Simulation summary

[HSE06 + a hydrogenic model with r²SCAN's band mass] indium(III) nitride, lead atom occupying an indium lattice site (remark: an unsure finite-size correction; spin-orbit coupling matters here, and is left out; this method missed its lab check): (+1/0) thermodynamic transition level above the valence band edge = 0.68 eV, donor ionization energy (+1/0) = 0.00 eV
[r²SCAN+rVV10] Ga at the Sn site of monolayer SnSe in its puckered, phosphorene-type phase (free-standing) (remark: such values missed their lab check): (+1/-1) thermodynamic transition level above the valence band edge = 0.63 eV, (+1/-1) thermodynamic transition level below the conduction band edge = 0.76 eV, Fermi-level position of the +1/-1 charge-state transition, with the vacuum level as zero = -4.03 eV
[r2SCAN meta-GGA] tetragonal zirconium orthosilicate (I41/amd, #141), lanthanum atom occupying a zirconium lattice site, spin magnetic moments of 1 and 0 μB in charge states 0 and -1, respectively (remark: depends on the cell's size; less sure for a partly filled level; this method missed its lab check): acceptor ionization energy (0/-1) = 0.10 eV, (0/-1) thermodynamic transition level below the conduction band edge = 5.14 eV
[HISS] wurtzite AlN (P63mc), Mn on Al's site, net spin 3 μB at charge +1 and 4 μB at charge 0 (remark: this method missed its lab check): (+1/0) thermodynamic transition level above the valence band edge = 1.43 eV, donor ionization energy (+1/0) = 5.19 eV
[r2SCAN meta-GGA] α-quartz SiO2 (P3221), C on O's site next to P on Si's site, net spin 0 μB at charge +3 and 1 μB at charge +2 (remark: one charge is never the lowest (negative U); the pair isn't bound at some charges; an unsure charge correction; this method missed its lab check): (+3/+2) thermodynamic transition level above the valence band edge = 0.47 eV, (+3/+2) thermodynamic transition level below the conduction band edge = 6.14 eV
[HSE06 hybrid DFT] α-aluminium oxide, lithium atom occupying an aluminum lattice site, spin magnetic moments of 0 and 1 μB in charge states 0 and -1, respectively: acceptor ionization energy (0/-1) = 1.19 eV, (0/-1) thermodynamic transition level below the conduction band edge = 6.93 eV
[r²SCAN with HSE06 band edges] cubic MgZn3Se4 (P-43m, #215), phosphorus atom occupying a zinc lattice site, chemically ordered alloy (remark: the host's gap may be too narrow): (+1/0) thermodynamic transition level above the valence band edge = 1.61 eV, donor ionization energy (+1/0) = 1.02 eV, acceptor ionization energy (0/-1) = 2.15 eV, (0/-1) thermodynamic transition level below the conduction band edge = 0.49 eV
[DD-r²SCAN] c-boron nitride, chromium atom occupying a boron lattice site, spin magnetic moments of 3 and 4 μB in charge states 0 and -1, respectively: acceptor ionization energy (0/-1) = 4.71 eV, (0/-1) thermodynamic transition level below the conduction band edge = 1.96 eV
[HISS] magnesia, niobium atom occupying a magnesium lattice site, spin magnetic moments of 1 and 2 μB in charge states +2 and +1, respectively (remark: this method missed its lab check): (+2/+1) thermodynamic transition level above the valence band edge = 4.15 eV, (+2/+1) thermodynamic transition level below the conduction band edge = 3.66 eV
[HSE06 hybrid DFT] bixbyite dysprosium(III) oxide, chromium atom occupying a dysprosium lattice site, 8a site, CN = 6 (O), d_avg = 2.28 Å (remark: less sure for a partly filled d or f shell; the host's gap may be too narrow; this method missed its lab check): (+2/+1) thermodynamic transition level above the valence band edge = 0.49 eV, (+2/+1) thermodynamic transition level below the conduction band edge = 4.97 eV, (+1/0) thermodynamic transition level above the valence band edge = 1.44 eV, donor ionization energy (+1/0) = 4.02 eV, acceptor ionization energy (0/-1) = 4.43 eV, (0/-1) thermodynamic transition level below the conduction band edge = 1.03 eV
[HSE06 hybrid DFT] Ge4SeS3 (P-1), Br on S's site, an ordered alloy, on the 2i site with 3 Ge neighbours at a mean 2.44 Å (remark: this method missed its lab check): (+1/-1) thermodynamic transition level above the valence band edge = 1.44 eV, (+1/-1) thermodynamic transition level below the conduction band edge = 0.20 eV
[G₀W₀@r²SCAN + r²SCAN+rVV10 relaxation energies] 1T-HfS2 (P-3m1), C on Hf's site (remark: not converged with the cell's size; not checked against measurements): (0/-2) thermodynamic transition level above the valence band edge = 1.76 eV
[r²SCAN with HSE06 band edges] rutile germanium oxide, arsenic atom occupying an oxygen lattice site (remark: the host's gap may be too narrow; this method missed its lab check): (+1/0) thermodynamic transition level above the valence band edge = 2.60 eV, donor ionization energy (+1/0) = 1.15 eV
[r2SCAN meta-GGA] 2H-molybdenum(IV) sulfide, sulfur vacancy, spin magnetic moments of 0 and 1 μB in charge states 0 and -1, respectively (remark: may be a broken-symmetry spin state; this method missed its lab check): acceptor ionization energy (0/-1) = 0.63 eV, (0/-1) thermodynamic transition level below the conduction band edge = 0.36 eV
[r²SCAN+rVV10] Fe substitutional at the Zr site of freestanding single-layer 1T-ZrS2 (remark: one charge is never the lowest in HSE06 (negative U); such values missed their lab check): (+1/0) thermodynamic transition level above the valence band edge = 0.14 eV, donor ionization energy (+1/0) = 1.39 eV, Fermi-level position of the +1/0 charge-state transition, with the vacuum level as zero = -6.66 eV, acceptor ionization energy (0/-1) = 0.57 eV, (0/-1) thermodynamic transition level below the conduction band edge = 0.96 eV, Fermi-level position of the 0/-1 charge-state transition, with the vacuum level as zero = -6.23 eV
[rev-vdW-DF2] Ga adatom on free-standing monolayer 2H-MoTe2 (remark: such values missed their lab check): (+1/0) thermodynamic transition level above the valence band edge = 0.80 eV, donor ionization energy (+1/0) = 0.31 eV, Fermi-level position of the +1/0 charge-state transition, with the vacuum level as zero = -4.28 eV, acceptor ionization energy (0/-1) = 1.38 eV, (0/-1) thermodynamic transition level below the conduction band edge = -0.27 eV, Fermi-level position of the 0/-1 charge-state transition, with the vacuum level as zero = -3.70 eV
[r2SCAN meta-GGA] monoclinic zirconium oxide (P21/c, #14), complex of a lanthanum atom occupying a zirconium lattice site and a niobium atom occupying a zirconium lattice site, ground-state configuration in each charge state (remark: its two charges lie on unlike sites or axes; not checked against measurements): acceptor ionization energy (0/-1) = 3.38 eV, pressure coefficient of ε(0/-1) − EV = 11 meV/GPa, d(EC − ET)/dp, 0/-1 level = -10 meV/GPa
[HSE06 + a hydrogenic model with r²SCAN's band mass] orthorhombic MgZnO2 (Pmc21, #26), gallium atom occupying a zinc lattice site, chemically ordered alloy (remark: the host's gap may be too narrow; this method missed its lab check): (+1/0) thermodynamic transition level above the valence band edge = 3.78 eV, donor ionization energy (+1/0) = 0.08 eV
[r2SCAN meta-GGA] extra Mo atom in amorphous SiOₓ with x = 1.75, most stable site in each amorphous cell, cell-averaged (remark: not checked against measurements; the glass is a bond-switching model; inside a band): (+3/+2) thermodynamic transition level above the valence band edge = -1.17 eV
[DD-r²SCAN] beta-Ga2O3 (C2/m), F on O's site next to a vacancy of Ga, on the Ga site with 4 O neighbours at a mean 1.84 Å and the O site with 3 Ga neighbours at a mean 1.91 Å, net spin 2 μB at charge 0 and 1 μB at charge -1: acceptor ionization energy (0/-1) = 1.91 eV, (0/-1) thermodynamic transition level below the conduction band edge = 3.64 eV
[HSE06 hybrid DFT] HZO (Pc, #7), complex of a lanthanum atom occupying a zirconium lattice site and an oxygen vacancy, atomically ordered alloy, global-minimum geometry for each charge state q (remark: not checked against measurements): (+1/0) thermodynamic transition level above the valence band edge = 3.94 eV, pressure coefficient of ε(+1/0) − EV = 0 meV/GPa, d(EC − ET)/dp, +1/0 level = 11 meV/GPa
[DD-r²SCAN] cubic Sc2O3 (Ia-3), Al on Sc's site next to N on O's site, in its lowest form at each charge (remark: its two charges lie on unlike sites or axes; not checked against measurements): (+2/0) thermodynamic transition level above the valence band edge = 2.52 eV, pressure coefficient of ε(+2/0) − EV = -16 meV/GPa, d(EC − ET)/dp, +2/0 level = 24 meV/GPa
[HSE06 hybrid DFT] gallium(III) nitride, complex of a cadmium atom occupying a gallium lattice site and interstitial fluorine, ground-state configuration in each charge state (remark: the pair may not be bound; not checked against measurements): (-1/-2) thermodynamic transition level above the valence band edge = 1.24 eV, pressure coefficient of ε(-1/-2) − EV = 4 meV/GPa, d(EC − ET)/dp, -1/-2 level = 34 meV/GPa
[HSE06 on r²SCAN geometries] an extra Ti atom in hydrogenated amorphous silicon nitride (SiN:H) with 20% H, mean over cells' lowest sites (remark: not checked against measurements; the glass is a bond-switching model; this method may prefer other sites): (+1/0) thermodynamic transition level above the valence band edge = 2.87 eV
[r2SCAN meta-GGA] indium(III) phosphide, indium on the phosphorus site, spin magnetic moments of 2 and 3 μB in charge states +2 and +1, respectively (remark: the spin is unsure; this method missed its lab check): (+2/+1) thermodynamic transition level above the valence band edge = 0.00 eV, (+2/+1) thermodynamic transition level below the conduction band edge = 1.03 eV
[HISS] 4H-silicon carbide (P63mc, #186), complex of silicon on the carbon site and a carbon vacancy, on two quasi-cubic C lattice sites, total spin moment 0 μB in the +2 charge state and 1 μB in the +1 charge state (remark: this method missed its lab check): (+2/+1) thermodynamic transition level above the valence band edge = 1.56 eV, (+2/+1) thermodynamic transition level below the conduction band edge = 2.12 eV
[HISS] m-hafnium dioxide, complex of a titanium atom occupying a hafnium lattice site and interstitial hydrogen, total spin moment of 0 μB in the +1 charge state and 1 μB in the 0 charge state, with a metastable structure in the +1 charge state (remark: this method missed its lab check): (+1/0) thermodynamic transition level above the valence band edge = 3.45 eV, donor ionization energy (+1/0) = 3.13 eV
[PBEsol on r²SCAN geometries] added Ir atom in a-SiOCN (11% H), most stable site in each amorphous cell, cell-averaged (remark: not checked against measurements; the glass is a bond-switching model): (+1/0) thermodynamic transition level above the valence band edge = 1.17 eV, acceptor ionization energy (0/-1) = 2.13 eV
[HISS] silicon, complex of a gold substitutional and interstitial chromium, spin magnetic moments of 2 and 3 μB in charge states +1 and 0, respectively (remark: may be a broken-symmetry spin state; this method missed its lab check): (+1/0) thermodynamic transition level above the valence band edge = 0.37 eV, donor ionization energy (+1/0) = 1.06 eV
[r2SCAN meta-GGA] InGaZnO4 (P2/m), W on In's site next to interstitial O, with its cations ordered, on the In site with 6 O neighbours at a mean 2.19 Å, net spin 1 μB at charge +2 and 0 μB at charge +1, in a metastable form at charge +2 (remark: one charge is never the lowest (negative U); one charge would lose its carrier to a band; this method missed its lab check): (+2/+1) thermodynamic transition level above the valence band edge = -0.35 eV, (+2/+1) thermodynamic transition level below the conduction band edge = 2.14 eV
[DD-RSH-CAM] tetragonal MgZnSe2 (P-4m2, #115), copper atom occupying a magnesium lattice site, chemically ordered alloy (remark: less sure for a partly filled d or f shell; a charge may not be stable; this method missed its lab check): (+2/0) thermodynamic transition level above the valence band edge = 0.20 eV, (+2/0) thermodynamic transition level below the conduction band edge = 3.56 eV
[HSE06 hybrid DFT] anatase titania, yttrium atom occupying a titanium lattice site (remark: the host's gap is unsure; not checked against measurements): (+2/+1) thermodynamic transition level above the valence band edge = 0.88 eV, (+2/+1) thermodynamic transition level below the conduction band edge = 2.79 eV, (+1/-1) thermodynamic transition level above the valence band edge = 1.11 eV, (+1/-1) thermodynamic transition level below the conduction band edge = 2.57 eV